Computed values

Q: What does r²SCAN+rVV10 give for the reaction O-H* + HfCl4 → O-HfCl3* + HCl at a full inhibitor layer of benzotriazole (bound by benzotriazole + OH* → C6H4N3* + H2O; 4.2 per nm²) on OH-terminated amorphous HfO2 (6.7 OH nm⁻²) (surface cell area 1.19 nm²) (remark: one patch of a glass that a learned potential made)?
A: The reacting H–Cl bond distance at the saddle point is 1.37 Å.

Q: What does r²SCAN+rVV10 give for the reaction O-H* + GaCl3 → O-GaCl2* + HCl at a full inhibitor layer of (dimethylamino)trimethylsilane (bound by SiMe3(NMe2) + H* → SiC3H9* + C2H7N; 2.8 per nm²) on OH-terminated amorphous SiO2 (4.1 OH nm⁻²) (surface cell area 1.45 nm²) (remark: includes a rearrangement of the surface; one patch of a glass that a learned potential made; the slab has a lower form)?
A: The reacting H–Cl bond distance at the saddle point is 1.53 Å, the reacting Ga–O bond distance at the saddle point is 1.90 Å, the reacting O–H bond distance at the saddle point is 1.22 Å and the reacting Ga–Cl bond distance at the saddle point is 2.78 Å.